Calculated properties

| Crystal | Symmetry | Method | Vacuum work function [eV] |
|---|---|---|---|
| orthorhombic NbZrSi(0 0 1) | Pnma, #62 | r2SCAN | 3.8 |